Calculated properties

At the r²SCAN+rVV10 with HSE06 band edges level, P-31m InSiTe3(0001) on I41/a ZrGeO4(112) shows a valence band offset (InSiTe3 relative to ZrGeO4) of 3.24 eV and a conduction band offset (InSiTe3 relative to ZrGeO4) of -1.71 eV.